Simulation summary

compound  case  method  remark  result
SiH₂Cl on Ni/Si-terminated NiSi(111) with 6.9 preadsorbed Cl atoms/nm²  in-plane cell area 1.16 nm²  RPBE//rev-vdW-DF2  the same calculation in rev-vdW-DF2 missed its lab check on clean surfaces  ΔE_form with SiH₄, HCl and H₂ gases as the energy reference -0.13 eV; E_ads − E_ads(clean surface), positive if weaker 1.05 eV
substitutional N on the O site in amorphous In-Ga-O (In:Ga = 1:5)  on a threefold O site with Ga (1.86, 1.89 Å) and In (2.08 Å) neighbors in the defect-free host, Fermi energy at the conduction band edge, with respect to ½N₂ and ½O₂  HSE06 (relaxed in HSE06)  a learned potential made the glass; not checked against measurements, and a related check on crystals missed; one site in one model  E_form, charge state 0 4.58 eV; E_form, charge state -1 3.51 eV
Si on Hf's site near the interface of monoclinic HfO2(001) on amorphous SiO2  0.4 Å into the monoclinic HfO2 from interface 2, at a site bonded to 7 O, Fermi level at the VBM of monoclinic HfO2, against Si and hcp Hf  hybrid DFT (HSE06)  one site in one model; a hybrid's energy for a metal is a doubtful reference; not checked against measurements  E_form(q = +2) 0.23 eV; E_form(q = 0) 2.80 eV
CH2 adsorbed on Ru(0001) precovered with 2.9 PF3 per nm²  1.02 nm² cell  rev-vdW-DF2  this method missed its lab check on clean surfaces  E_f (vs. CH₄(g), H₂(g)) 0.44 eV; E_ads − E_ads(clean surface), positive if weaker 0.04 eV
Ga interstitial near the amorphous Al₂O₃/amorphous InGa₃Zn₂O₈ interface  6.8 Å into the amorphous InGa3Zn2O8 from interface 1, bonded to 4 O at charge +3, bonded to 1 In + 3 O at charge +1, Fermi level at the VBM of amorphous InGa3Zn2O8, against α-Ga  hybrid DFT (HSE06)  one site in one model; not converged with the cell's size; a hybrid's energy for a metal is a doubtful reference; not checked against measurements  E_form(q = +3) -8.75 eV; E_form(q = +1) -2.81 eV
SiCH3 adsorbed on Si-terminated HfSi(210) (axes b < c < a)  -  r²SCAN+rVV10//rev-vdW-DF2  the same calculation in rev-vdW-DF2 missed its lab check  ΔE_form with CH₄, SiH₄ and H₂ gases as the energy reference 0.31 eV
(CH₃)₃CN adsorbed on the Al-terminated Al₃Ta(110) surface precovered with 17.2 Al atoms/nm²  in-plane cell area 1.4 nm²  optB88-vdW//rev-vdW-DF2  the same calculation in rev-vdW-DF2 missed its lab check on clean surfaces  ΔE_form with CH₄, NH₃ and H₂ gases as the energy reference 1.00 eV; E_ads − E_ads(clean surface), positive if weaker -0.38 eV
Al(C₂H₅)Cl at Al-terminated ZrAl₃(110) (D0₂₃ phase)  -  optB88-vdW//rev-vdW-DF2  the same calculation in rev-vdW-DF2 missed its lab check  ΔE_f [Al(s), CH₄(g), HCl(g), H₂(g) reference] -1.08 eV
Rh(CH₂CHCH₂)(ads) on (Al,Rh)-terminated RhAl(110) with preadsorbed Al (11.9 nm⁻²)  in-plane cell area 1.01 nm²  RPBE//rev-vdW-DF2  the same calculation in rev-vdW-DF2 missed its lab check on clean surfaces  formation energy, ΔE_form, using solid Rh, CH₄ gas and H₂ gas as references 1.35 eV
SiH2CH3 adsorbed on Si-terminated CoSi2(111) precovered with 6.3 CH2CHCH2 per nm²  1.12 nm² cell  RPBE//rev-vdW-DF2  the same calculation in rev-vdW-DF2 missed its lab check on clean surfaces; the surface itself rearranges; the layer rearranges into a higher form than its reference, and a lower one may exist; the search may have missed a lower arrangement of the layer  ΔE_form with CH₄, SiH₄ and H₂ gases as the energy reference 1.54 eV; E_ads − E_ads(clean surface), positive if weaker 1.53 eV
SiH₃ on CO-covered, Si-terminated Mo₃Si(110) (CO coverage 3.0 nm⁻²)  in-plane cell area 1.35 nm²  optB88-vdW//rev-vdW-DF2  the same calculation in rev-vdW-DF2 missed its lab check on clean surfaces  E_f (vs. SiH₄(g), H₂(g)) -0.97 eV; E_ads − E_ads(clean surface), positive if weaker 0.01 eV
interstitial H near the interfaces of the Si(110)/SiO₂/HfO₂ stack  1.8 Å into the amorphous SiO2 from interface 1, the upper (110) face of Si against SiO2, bonded to 1 O at charge +1, bonded to 1 Hf + 1 Si at charge -1, Fermi level at the VBM of Si, against H2 molecules  hybrid DFT (HSE06)  one site in one model; its depth differs with its charge; not checked against measurements  E_form(q = -1) 1.59 eV
O interstitial close to the Si(110)/SiO₂ interface  0.9 Å into the amorphous SiO2 from interface 2, bonded to 2 Si at charge 0, Fermi level at the VBM of Si, against O2 molecules  DFT (r2SCAN)  one site in one model; the defect moves or rebonds away from this site; not checked against measurements  E_form(q = 0) -3.80 eV
O_i near the Al₂O₃/GaN(0001) interface  0.2 Å into the amorphous Al2O3 from interface 2, the N face, (000-1), of GaN against Al2O3, bonded to 3 Al at charge 0, bonded to 4 Al at charge -2, Fermi level at the VBM of GaN, against O2 molecules  hybrid DFT (HSE06)  one site in one model; the defect moves or rebonds away from this site; not checked against measurements  E_form(q = 0) -0.11 eV
Ni(Me-amd) adsorbed on Al-terminated Ni2Al3(10-11)  Me-amd: N,N'-dimethylacetamidinate  optB88-vdW//rev-vdW-DF2  the same calculation in rev-vdW-DF2 missed its lab check  ΔE_f [Ni(s), CH₄(g), NH₃(g), H₂(g) reference] 1.79 eV
a-La₂O₃/a-SiO₂ interface with a nearby oxygen vacancy  6.1 Å inside amorphous La₂O₃ from interface 1, site with 4 bonds to La, E_F set at E_V of amorphous La₂O₃, exchange with O₂ molecules  HISS  one site in one model; includes a wider rearrangement of the stack; not converged with the cell's size; not checked against measurements  E_form(q = +1) 1.84 eV
substitutional F on the O site in amorphous In-Zn-O (In:Zn = 1:3)  O site, originally CN = 4 with r(O–Zn) = 1.99, 2.02 Å and r(O–In) = 2.13, 2.30 Å, E_C − E_F = 0, w.r.t. ½F₂ and ½O₂  DD-PBE0  a learned potential made the glass; not checked against measurements; one site in one model; includes a lasting rearrangement of the glass  E_form, charge state +1 -1.07 eV
a Si vacancy near the interface of SiO2 on Si0.75Ge0.25(110) strained to Si  0.8 Å into the Si0.75Ge0.25 from interface 2, at a site bonded to 1 O + 3 Si, Fermi level at the VBM of Si0.75Ge0.25, against Si  HISS  one site in one model; includes a wider rearrangement of the stack; not converged with the cell's size; not checked against measurements  E_form(q = 0) 2.66 eV
substitutional silicon (Si_Hf) near the interface in an amorphous HfO₂-on-InGaZn₄O₇ stack, both layers amorphous  2.5 Å into the amorphous HfO2 from interface 1, at a site bonded to 7 O, Fermi level at the VBM of amorphous InGaZn4O7, against Si and hcp Hf  DFT (r2SCAN)  one site in one model; includes a wider rearrangement of the stack; not converged with the cell's size; not checked against measurements  E_form(q = +2) 1.81 eV; E_form(q = +1) 2.53 eV; E_form(q = 0) 3.08 eV
OH adsorbed on the Rh(111) surface precovered with 3.0 × 10^14 PF₃/cm²  in-plane cell area 1.01 nm²  RPBE//rev-vdW-DF2  the same calculation in rev-vdW-DF2 missed its lab check on clean surfaces  E_f (vs. H₂O(g), H₂(g)) 0.55 eV; E_ads − E_ads(clean surface), positive if weaker 0.02 eV
O-site N dopant in amorphous InGaZnO (In/Ga/Zn = 4/1/1)  averaged over sites, Fermi level at E_C, chemical potentials from ½N₂ and ½O₂  HSE06 (relaxed in HSE06)  a learned potential made the glass; not checked against measurements, and a related check on crystals missed  E_form, charge state +1 5.31 eV
atomic Ru adsorbed on Ru/Si-terminated CsCl-type RuSi(110) precovered with 14.4 Si per nm²  in-plane cell area 0.97 nm²  rev-vdW-DF2  this method missed its lab check on clean surfaces  formation energy relative to Ru(s) -0.45 eV; E_ads − E_ads(clean surface), positive if weaker -2.30 eV
self-trapped holes (a peroxide at charge +2) in amorphous Ga-Zn oxide (Ga:Zn = 1:1)  within a few Å of a VBM O site (initial bond lengths: O–Ga 1.85 Å, O–Zn 1.92 and 2.04 Å), E_F = E_CBM, vs. defect-free film  hybrid DFT (HSE06)  a learned potential made the glass; not checked against measurements, and a related check on crystals missed; a single hole may be bound too weakly; one site in one model; a lower form of another sort isn't counted  E_form, charge state +1 2.78 eV
a-ZrO₂/a-Al₂O₃ interface with a nearby oxygen vacancy  3-coordinated site (all Al) in a-Al₂O₃, 1.9 Å away from interface 1, E_F at the top of the a-ZrO₂ valence band, μ set by molecular O₂  HISS  one site in one model; includes a wider rearrangement of the stack; not checked against measurements  E_form(q = +1) 3.19 eV